{"compound": "Ba5Bi3", "space_group": "P63/mcm", "method": "r2SCAN+rVV10", "density ρ [g/cc]": 6.18, "E_hull (compound itself excluded from the hull) [meV per atom]": -42, "energy of cohesion [eV/atom]": 3.50, "experiment": "density 6.31 g/cm³ (Mn5Si3 type, X-ray diffraction)"}
{"compound": "Zr8B6N4Te", "space_group": "P-6m2", "method": "r2SCAN meta-GGA", "density ρ [g/cc]": 6.98, "E_hull (compound itself excluded from the hull) [meV per atom]": 77, "energy of cohesion [eV/atom]": 6.84, "DOS(EF) [per eV per atom]": 0.13}
{"compound": "RhSn11Ge4O31F", "space_group": "Fmm2", "method": "r2SCAN meta-GGA", "density ρ [g/cc]": 6.76, "E_hull (compound itself excluded from the hull) [meV per atom]": 47, "energy of cohesion [eV/atom]": 4.82}
{"compound": "BeThPO4N", "space_group": "P21/c", "method": "r2SCAN meta-GGA", "density ρ [g/cc]": 6.31, "E_hull (compound itself excluded from the hull) [meV per atom]": 46, "energy of cohesion [eV/atom]": 6.49}